gaseous IrO2, name: iridium dioxide
functional: ωB97X-D3(BJ)
central atom–ligand distance d(Ir–O): 1.681 Å
O-Ir-O bond angle: 167 degrees

gaseous Ir(acac), name: (acetylacetonato)iridium
functional: ωB97X-D3(BJ)
central atom–ligand distance d(Ir–O): 1.916 Å
O-Ir-O bond angle: 101 degrees

reactant complex of the gas-phase protolysis Ir(acac)(cod) + HI → Ir(cod)I + Hacac, singlet; Hacac: acetylacetone (enol), acac: acetylacetonate, cod: 1,5-cyclooctadiene
functional: ωB97X-D3(BJ)
r(Ir–O) of the scissile bond: 2.05 Å
iridium-oxygen bond order from Mayer analysis for the bond that the reaction breaks: 0.94
r(H–I) of the scissile bond: 1.74 Å
hydrogen-iodine bond order from Mayer analysis for the bond that the reaction breaks: 0.67
Ir–I separation for the bond created by the reaction: 3.56 Å
Ir–I Mayer BO (bond made in the reaction): 0.21

the gas-phase ligand exchange Ir(acac)(CO)2 + SiCl4 → IrCl(CO)2 + SiCl3OC(CH3)(CHC(CH3)(O)), acac: acetylacetonate
functional: ωB97X-D3(BJ)
length of the reacting Ir–O bond in the first reactant: 2.04 Å
Mayer bond order in reactant 1 of the Ir–O bond involved in the reaction: 0.94
net charge on the Ir atom in reactant 1 by Hirshfeld partitioning: 0.09 e
reacting Si-Cl bond distance in reactant 2: 2.02 Å
MBO(Si–Cl) for the reacting bond in the second reactant: 1.25
Hirshfeld charge of the silicon atom in the second reactant: 0.34 e